Si(001)-(2×1) with all other surface sites capped by H, reaction Si(SiH3)4(g) → Si(SiH3)3* + SiH3* (dissociative adsorption) at neighbouring atoms of two dimers in one row (bare Si and bare Si), 2.36 nm² supercell / r2SCAN+rVV10 / length after reaction of the shorter of the two Si-Si bonds formed 2.33 angstrom / d(Si–Si) in the product, longer of two new bonds 2.37 angstrom